KSr2AsCl2 (space group P-6m2); DFT (PBEsol); density: 3.229 g/cm^3; mean NN distance: 3.100 Å; a-axis lattice constant: 4.322 Å; c: 11.45 Å; average distance from the Cl site to its 6 nearest neighbors: 3.198 Å